[transition-state theory on optB88-vdW//r2SCAN+rVV10] amorphous SiO2 surface with an OH density of 4.1 nm⁻², diethyl disulfide adsorbed, 1.45 nm² cell, gas at 10 Pa (remark: not checked against measurements; one patch of a glass that a learned potential made; the slab has a lower form): log10 θ_eq of the intact molecule at 250 °C, neglecting reactions = -1.4